At the HSE06 level, CaO$_{6}$V$_{2}$ (space group C2/m, No. 12) (uniaxial [001] strain of +0.5%) shows a theoretical lowest direct band-gap energy E$_{dir}$ of 4.532 eV.
According to DD-r2SCANH, Ga$_{2}$Se$_{6}$Zn$_{3}$ (space group R3, No. 146) has a theoretical lowest direct band-gap energy E$_{dir}$ of 2.619 eV.